{"formula": "LiCl", "case": "(110) film, about 12 Å thick, with Cu for the outermost Li", "xc": "HSE", "CBM depth below vacuum [eV]": 3.10}
{"formula": "BiCl6CoTl", "sg": "P312, trigonal", "xc": "r²SCAN", "maximum spin magnetic moment on a single atom [μ_B]": 2.649}
{"formula": "BaS3Y2", "sg": "P-3m1, trigonal", "case": "Sc substituting for Y, 1 in 8", "xc": "BEEF-vdW", "remark": "doubtful: it includes the strain energy of another functional's geometry", "energy of substitution [eV]": 0.56}
{"formula": "C4NiSc3(1 0 0)", "sg": "Immm, orthorhombic", "case": "6.8 Å film", "xc": "HSE", "calculated band gap [eV]": 0.00, "experiment": "bulk C4NiSc3 (Immm): band gap 0 eV (a metal, no gap)"}
{"formula": "SrPbZr2Se6", "sg": "Pmn21", "xc": "GGA-PBEsol", "E_form [eV per atom]": -1.30}
{"formula": "LuS3Y", "sg": "Cmcm, orthorhombic", "xc": "GGA-PBEsol", "B_0 [GPa]": 86}
{"formula": "Ag9Cu", "sg": "P2/m", "xc": "EAM (force field)", "volume per atom [Å³/atom]": 16.7}
{"formula": "Al3Hf3Rh2", "sg": "P-62m, hexagonal", "case": "In substituting for Al, 1 in 9", "xc": "MACE-MPA-0 (machine-learned potential)", "energy of substitution [eV]": 0.31}
{"formula": "Ga2InPd8", "sg": "Immm, orthorhombic", "case": "Ni substituting for Pd (next to 2 Ga, 2 In and 7 Pd), 1 in 24", "xc": "MACE-MPA-0 (machine-learned potential)", "energy of substitution [eV]": 0.68}
{"formula": "Pt2Pd4B", "sg": "Fddd", "case": "In substituting for Pd, 1 in 16", "xc": "r²SCAN", "energy of substitution [eV]": -1.22}
{"formula": "AlGa3N6Sc2(1 0 0)", "sg": "C2/m, monoclinic", "case": "4.5 Å film", "xc": "GGA-PBEsol", "surface formation energy [J m-2]": 2.39}
{"formula": "NaCaP", "sg": "F-43m", "xc": "HSE", "lattice parameter a [Å]": 6.765, "D_calc [g/cm³]": 2.018, "mean NN distance [Å]": 2.929, "shortest interatomic distance [Å]": 2.929}
{"formula": "F8NiY2", "sg": "C2/m, monoclinic", "xc": "r²SCAN", "volume per atom [Å³/atom]": 13.0}
{"formula": "Ge4SSe3", "case": "sheet", "xc": "HSE", "VBM depth below vacuum [eV]": 4.55}
{"formula": "Sc2ZrTaNi8Ga4", "sg": "Imm2", "xc": "GGA-PBEsol", "polycrystalline longitudinal elastic wave velocity v_l [km s⁻¹]": 5.410, "polycrystalline shear wave velocity [km s⁻¹]": 2.777, "elastic Debye temperature θ_D [K]": 385.9}
{"formula": "ordered Zr0.5Ti1.5Ge", "sg": "I4mm, tetragonal", "case": "neutral vacant Zr site, 30-atom cell", "xc": "r²SCAN+SOC", "N(E) within ~0.4 eV of E_F [states/eV per atom]": 1.018}
{"formula": "anti-ThCr2Si2-type BiLa2O2", "case": "Y substituting for Bi, 1 in 5", "xc": "r²SCAN+D3(BJ)", "energy of substitution [eV]": 2.18}
{"formula": "Cu2In3Y3", "sg": "P31m, trigonal", "case": "neutral Cu-on-In antisite, 24-atom cell", "xc": "OFR2", "N(E) within ~0.4 eV of E_F [states/eV per atom]": 0.654}
{"formula": "Ag2BaSb2(1 1 0)", "sg": "P4/nmm, tetragonal", "case": "9.5 Å film", "xc": "HSE", "remark": "doubtful: it includes the strain energy of another functional's geometry", "surface formation energy [J m-2]": 0.62}
{"formula": "L12 Rh3V", "xc": "v2-sregTM", "N(E) within ~0.4 eV of E_F [states/eV per atom]": 0.720}
{"formula": "CuPt2Si2Sr", "sg": "P-3m1, trigonal", "xc": "GGA-PBEsol", "B_0 [GPa]": 112}
{"formula": "HgMgSn2Te4", "sg": "P2/m, monoclinic", "case": "neutral Li interstitial, 32-atom cell, from the pure elements", "xc": "BLYP", "remark": "doubtful: it includes the strain energy of another functional's geometry", "formation energy [eV]": -0.49}
{"formula": "AgSr4", "sg": "Fdd2, orthorhombic", "xc": "GAM", "N(E) within ~0.2 eV of E_F [states/eV per atom]": 1.039}
{"formula": "InZn3", "case": "thin film exposing the (001) face, about 8 Å thick, with Al for the outermost In", "xc": "HSE12s", "calculated band gap [eV]": 0.00}